Simulation summary

- ZrPd2Cu, (100) surface slab, ~8 Å slab cut parallel to {110} of the tetragonal parent structure, with Au occupying the outermost Cu sites: DFT (LDA) WF 4.3 eV
- monoclinic Zr5Ta3C4 (space group #8): DFT (LDA) (remark: doubtful: it includes the strain energy of another functional's geometry) formation energy per atom -0.6 eV atom⁻¹
- Ru2Co2NiAl5, (11-20) surface slab, thickness: approx. 8 Å, indexing: ordered cell, substitution: Si for outermost Al: hybrid DFT (HSE06) (remark: doubtful) maximum local spin moment 1.581 Bohr magnetons
- BaTeS3 (space group Pnma), (001) surface, 22.0 Å film: hybrid DFT (HSE06) ionization potential (IP) 5.4 eV